Calculated properties

Task: estimate the r²SCAN+rVV10 result for the reaction La-O + CH3OH → La-OCH3 + H-O of one molecule with one La-O bond in La₂Si₂O₇ in the amorphous state (one 2.64 Å bond picked as representative, attacked La with 8 O and leaving O with 1 Si + 3 La at 94°/98°/113° to the bond, unexposed site) (remark: a learned potential made the glass).
Answer: q_Bader(attacked La) 2.22 e and Bader effective charge of the departing O atom -1.56 e